{"compound": "amorphous SiO2 with 4.1 OH/nm²", "system": "reaction O-H* + HfCp(NMe2)3 → O-Hf(C5H5)(NMe2)2* + HNMe2 (HfCp(NMe2)3 = (cyclopentadienyl)tris(dimethylamido)hafnium) at a full inhibitor layer of acetic acid (bound by AcOH + OH* → C2H3O2* + H2O; 3.4 per nm²), less one molecule per cell,, 1.45 nm² supercell", "method": "optB88-vdW//r2SCAN+rVV10", "remark": "not checked against measurements; from a constrained structure, not a true saddle; one patch of a glass that a learned potential made; the slab has a lower form", "ETS − E(separated reactants) [eV]": -0.77, "activation barrier relative to the adsorbed state [eV]": 0.44, "ΔETS, inhibited minus uninhibited surface, each at its best site [eV]": 1.13}